r2SCAN predicts that Zr2Gd2O7 pyrochlore has a theoretical max. energy gap near EF of 3.494 eV and a theoretical electronic gap between occupied and empty levels of 3.494 eV.
LDA predicts that Sn replacing In (Sn_In) (next to 2 As and 2 P) in Ga4In2P3As3 (#1) (substituted fraction x = 1/4) (remark: doubtful: it includes the strain energy of another functional's geometry) has an energy of substitution of 0.87 eV.
r2SCAN predicts that the (111) surface of PdIn2 (Fm-3m) (18.3 Å film) (remark: doubtful) has a N(E) within ~0.2 eV of EF of 0.396 states/eV per atom.
PBEsol gives the neutral Sn self-interstitial (Sn_i) in Sn2CoMg6 (#189) (calculated in a cell of 27 atoms) a N(E) within ~0.4 eV of EF of 0.402 states/eV per atom, a spin polarization near the Fermi level of -5.07 %, a net magnetic moment of the simulation cell (spin only) of 0.676 μB and a maximum site-projected spin moment of 0.442 μB.
HSE06 gives neutral H in an interstitial position (H_i) in V2Hf2C3N (#47) (32 atoms per supercell, pure elements as reference) (remark: doubtful: it includes the strain energy of another functional's geometry) an E_form of 1.03 eV.
mBEEF predicts that In substituting for Si in Co2HfSi2 (I4/mmm) (1 in 10) (remark: doubtful: it includes the strain energy of another functional's geometry) has an energy of substitution of 3.06 eV.
r2SCAN gives the (001) face of pyrite-type FeTe2 (#205) (slab thickness = 9.3 Å) an average nearest-neighbor distance of 2.513 angstrom, a distance between the top and bottom atomic planes of the slab of 7.865 angstrom and a shortest interatomic distance d_min of 2.471 angstrom.
PBEsol predicts that the (110) surface of MnFeAl (P4/nmm) (7.9 Å film) has a surface energy of 2.34 J m⁻².
HSE06 gives a (010)-cut slab of MgCaO2 (thickness ≈ 9 Å, Cd substituted for the outermost Mg) a theoretical smallest direct gap of 3.910 eV.
HSE06 gives a neutral As vacancy in Sc3As2Te (P63/mmc) (48-atom cell, from the pure elements) (remark: doubtful: it includes the strain energy of another functional's geometry) an E_form of 4.30 eV.
r2SCAN predicts that AuSn (#221) has a N(E) within ~0.2 eV of EF of 0.410 states/eV per atom and a mean Fermi velocity ⟨vF⟩ of 13.29 10⁵ m/s.
rev-vdW-DF2 predicts that Cd replacing Hg (Cd_Hg) in cinnabar (HgS) (doped with 8.33% cadmium) has a theoretical max. energy gap near EF of 1.041 eV and a theoretical electronic gap between occupied and empty levels of 1.041 eV. In experiments on undoped HgS (P3121), the band gap is 2.1 eV (red form).
r2SCAN+rVV10 predicts that In replacing Sn (In_Sn) (site 1 of 7) in ordered Sn0.4375Ge0.375Si0.1875 (#6) (substituted fraction x = 1/14) has an energy of substitution of 0.17 eV.
r2SCAN+D3(BJ)-ATM+SOC gives Si replacing As (Si_As) in TaCaAs2 (#166) (substituted fraction x = 1/14) a N(E) within ~0.4 eV of EF of 0.423 states/eV per atom.
r2SCAN+rVV10 gives the (100) face of NiPtCoFe (#119) (slab thickness = 5.5 Å) an electron work function of 4.83 eV.
rev-vdW-DF2 gives a 2D sheet of ZrHf2S4Te2 (#12) (layer count 1) a conduction band minimum below the vacuum level of 5.02 eV.
WC predicts that Br substituting for P in zinc-blende BP (F-43m) (1 in 27) (remark: doubtful) has a theoretical max. energy gap near EF of 0.495 eV. As measured, undoped BP (F-43m) has a band gap of 2.0 eV (298 K).
r2SCAN gives Sr replacing Ca (Sr_Ca) (8-fold site) in Ca3C3Cl2 (#63) (substituted fraction x = 1/12) a lattice constant a of 3.865 angstrom, a unit-cell parameter b of 13.47 angstrom, a lattice parameter c of 11.51 angstrom, an avg. dopant–NN distance (8 neighbors) of 2.820 angstrom and a ΔV/V (per-atom volumes) of 1.332 %.
r2SCAN+D3(BJ) predicts that GaBSi4P2 (#82) has a volume per atom of 17.4 A^3/atom.
PBEsol gives Al2ZnSc2 (#127) a volume per atom of 18.7 A^3/atom.
DD-RSH-CAM gives ZnCd3STe3 (#38) a theoretical max. energy gap near EF of 1.055 eV and a theoretical electronic gap between occupied and empty levels of 1.055 eV.
PBEsol predicts that InBi3Se6 (#36) has a lowest optical phonon frequency at Γ (imaginary shown as negative) of 23.31 cm-1.
SevenNet-0 (machine-learned potential) gives Ni2AuCuN (P4/mmm) a volume per atom of 11.6 A^3/atom.
PET-MAD-S 1.6 (machine-learned potential) predicts that Ta2MoWS3Se5 (Cm) (remark: doubtful: it includes the strain energy of another functional's geometry) has a formation energy per atom of -0.91 eV atom⁻¹.